First-principles data

When Ru6GeSi5 in Pmmm is calculated with PBEsol, the electronic density of states near the Fermi level (within about 0.4 eV) is 0.174 states/eV per atom. We ran optB86b-vdW on Ir₂AuTe₄ in Fd-3m and found that its electronic density of states near the Fermi level (within about 0.4 eV) is 0.384 states/eV per atom. We ran PBEsol on Fe₄Pt₂Pd₃ in C2/m and found that its electronic density of states near the Fermi level (within about 0.2 eV) is 0.734 states/eV per atom, its spin polarisation of the electronic states near the Fermi level is -54.27 %, its Hill-averaged shear modulus G_H is 88.20 GPa, its Hill-averaged Young's modulus is 232.4 GPa, its max. atomic spin moment m_s is 3.025 μB and its VRH Poisson's ratio is 0.318. We ran r2SCAN+D3(BJ) on Cu replacing Nb (Cu_Nb) in 2H-niobium diselenide (1 in 8) (remark: doubtful: the cells may differ in a second way, such as a distortion that only some of them made, so their differences needn't come from the stated change) and found that its electronic density of states near the Fermi level (within about 0.4 eV) is 0.532 states/eV per atom. We ran HSE06 on a neutral In-on-Ga antisite defect (In_Ga) (site 2 of 3) in ordered Sc₀.₂₅In₀.₃₇₅Ga₀.₃₇₅N in Cm (32-atom cell) and found that its average nearest-neighbor outward relaxation at the defect site is 0.142 angstrom and its displacement d_max of the most displaced host atom is 0.163 angstrom. When LiH4AsCO3 in P21/c is calculated with MACE-MPA-0+D3(BJ) (machine-learned potential), the formation energy from the elements is -1.08 eV per atom. We ran HSE06 on Ba replacing Cs (Ba_Cs) in CsAlTe₃ in P2₁/c (1 in 8) and found that its calculated largest energy gap near the Fermi level is 1.264 eV, its calculated energy gap between occupied and unoccupied states is 1.264 eV, its net magnetic moment of the simulation cell (spin only) is 1 μB and its max. atomic spin moment m_s is 0.276 μB. When In substituting for Zn in YPdZn in P31m (1 in 9) is calculated with r2SCAN, the electronic density of states near the Fermi level (within about 0.4 eV) is 0.624 states/eV per atom. We ran r2SCAN+D3(BJ) on AsPTe₃ in C2/m and found that its Hill-averaged shear modulus G_H is 23.28 GPa, its Hill-averaged Young's modulus is 57.30 GPa, its max. Γ phonon freq. (computed cell) is 266.2 cm⁻¹ and its VRH Poisson's ratio is 0.231. We ran SCAN+rVV10 on a neutral Pt vacancy (5-fold site) in La2Pt3NiAl4 in P-4m2 (30-atom cell) and found that its electronic density of states near the Fermi level (within about 0.4 eV) is 0.691 states/eV per atom. When Zr₃Cr₂N₅ in C2/m is calculated with r2SCAN+rVV10, the electronic density of states near the Fermi level (within about 0.4 eV) is 0.347 states/eV per atom, the spin polarisation of the electronic states near the Fermi level is 9.96 % and the max. atomic spin moment m_s is 2.469 μB. We ran r2SCAN on Br replacing N (Br_N) in Al₆C₃N₂ in R-3m (1 in 8) (remark: doubtful: the k-mesh, or the interpolation on it, may be too coarse) and found that its mean distance between the dopant and its 4 nearest neighbours is 2.451 angstrom.